1. bare Ru(0001) surface, reaction HfCp2Cl2 → C10H9Cl2Hf* + H* (by C-H scission; HfCp2Cl2 = dichlorobis(cyclopentadienyl)hafnium) at a full inhibitor layer of (dimethylamino)trimethylsilane (bound by SiMe3(NMe2) → SiC5H14N* + ½ H2; 1.9 per nm²), A = 1.57 nm² per cell: optB88-vdW//r2SCAN+rVV10 (remark: not checked against measurements; an unconfirmed saddle; the inhibitors move aside, over an unknown barrier) apparent activation energy relative to the separated reactants -0.23 eV, activation barrier from the adsorbed state 0.47 eV, E_TS(inhibited) − E_TS(uninhibited), each at its best site 1.14 eV
2. a-Al₂O₃ slab with 7.2 surface OH per nm², reaction O-H* + HfCp2Me2 → O-Hf(C5H5)2Me* + CH4 (HfCp2Me2 = bis(cyclopentadienyl)dimethylhafnium), A = 1.11 nm² per cell: ωB97M-V//r2SCAN+rVV10 (remark: r2SCAN+rVV10 missed its lab check on barriers; one patch of a glass that a learned potential made; the slab has a lower form) apparent activation energy relative to the separated reactants -0.67 eV